DFT results

Compound, Space group, Case, Theory, Remark, Surface energy [J m⁻²], expt.
In₂GeSe, No. 122, (001) face, DFT-r2SCAN, -, 0.64, -
CrZr₃P₈O₂₈, No. 1, (010) face, DFT-r2SCAN, -, 0.84, -
alpha-ThC₂, -, (101̄) face, DFT-r2SCAN, -, 1.03, -
BeSr₂P₂, No. 36, (021) face, DFT-r2SCAN, -, 0.81, -
Mn2Fe3Ge, P63/mmc, (10-12) surface, DFT-r2SCAN, -, 1.76, -
wurtzite GaP, P63mc, (10-10) surface, DFT-r2SCAN, -, 0.78, "GaP (zinc-blende, F-43m): surface energy = 1.9 J/m² ((110) face)"
CdCu₂GeTe₃Se, No. 8, (101̄) face, r2SCAN+rVV10, may be polar, 0.53, -
ordered Sn₀.₂₅Ge₀.₇₅O₂, No. 71, (011) face, DFT-r2SCAN, -, 1.19, -